WZ InP, -1.5% (10-10) biaxial strain / GFN1-xTB (tight binding) / strain energy per atom 4.401 meV/atom / average of the two in-plane principal stresses (tension taken as positive) -1.755 GPa
CaSbO2Cl (No. 11), -2% (001) biaxial strain / PBEsol+D3(BJ) / strain energy per atom 4.849 meV/atom / average of the two in-plane principal stresses (tension taken as positive) -2.055 GPa